Calculated properties

## TaSi$_2$ (#180), F trapped at a vacancy of Si, fluorine with 1 Si and 1 Ta in its coordination shell
DFT (r2SCAN) results
QTAIM atomic charge q(F): -0.92 e
F Bader volume: 9.7 Å^3

## clean (010) face of orthorhombic NiSi (Pnma, shortest axis b), surface Ni atom (bonded to 4 Si, and to I of the adsorbate; level with the adsorbate-free surface's top heavy atom; one of 4 alike) beside reacted SiI4 (split into I2Si (on Ni and Si) and 2 × I (on Ni and Si)), 0.89 nm⁻² coverage
r²SCAN on r²SCAN+rVV10 geometries results
remark: the thin slab distorts; the surface is metastable, as it has a lower form; other products may be lower
Bader effective charge of nickel in the ground state: -0.40 e
QTAIM charge of Ni in the presence of the core hole, including the hole's charge: -0.01 e
full span of initial-state Ni 2p3/2 XPS shifts within the set of like atoms (highest − lowest): 0.27 eV

## trigonal BaSi2 (P-3m1), r2SCAN structure
LAK + Boltzmann transport with a constant relaxation time results
remark: the same calculation in r2SCAN missed its lab check on Hall coefficients for a constant mean free path
weak-field ordinary Hall coefficient at 295 K with the magnetic field along the a axis: -7.36 ×10⁻¹⁰ m³/C
R$_H$ (ordinary, B → 0, B ∥ c, T = 295 K, negative if electron-like): -9.59 ×10⁻¹⁰ m³/C
direction-averaged ordinary low-field Hall coefficient R$_H$ at 295 K (negative for electrons): -8.10 ×10⁻¹⁰ m³/C

## ferroelectric orthorhombic ZrO$_2$, H$_{i}$ defect
DD-RSH-CAM results
remark: a lower state may be missing; this method missed its lab check
max. stable charge state q: 1 e
lowest thermodynamically stable charge state: -1 e

## Ir (#225), jump of one solute Ta atom into a neighboring Ir vacancy, jump vector (0, 0.5, 0.5) in fractional coordinates, jump length 2.72 Å
LAK + a wind-force scattering model results
remark: the same calculation in r2SCAN missed its lab check; its sign is often wrong in transition metals
electron-wind parameter K = ρZ_wind for I ∥ jump vector, counted negative when the wind drives the atom along the electron flow: 119 μΩ·cm

## borophosphosilicate glass with three B and two P to 14 Si (modelled as Si28B6P4O75), one NH3 molecule
transition-state theory on r²SCAN+rVV10 results
remark: not checked against measurements; the glass is a bond-switching model; uncertain by an order of magnitude or more; a real film may be far more permeable; in some cells a lower path may be missing, or the barrier is only a lower bound for its path
log10 permeability in mol/(m s Pa) at 200 °C (dilute-gas limit, median of 5 cells): -20.3
log10 permeability in mol/(m s Pa) at 400 °C (dilute-gas limit, median of 5 cells): -18.8
log10 permeability in mol/(m s Pa) at 900 °C (dilute-gas limit, median of 5 cells): -17.1

## gas-phase conversion of WOF$_4$ to WO(CH$_3$O)F$_3$ via protonolysis by CH$_3$OH with release of HF
ωB97X-D3(BJ) results
newly formed W–O bond distance in product 1: 1.84 Å
W-O Mayer BO (bond formed, product 1): 1.18
Hirshfeld partial charge on the W atom of the first product: 0.95 e
distance between the newly bonded H and F atoms in the second product: 0.93 Å
Mayer bond order between the newly bonded H and F atoms in the second product: 0.97

## a parallel bilayer of boron phosphide on WS2 in AbA Ab stacking, sites lettered from the bottom, anions in capitals, strained to a common lattice
HSE06-D3(BJ) on r²SCAN+rVV10 geometries results
remark: not checked against measurements; sensitive to the layer spacing, which this method didn't relax
energy relative to AbA Bc stacking: 65.18 meV per unit cell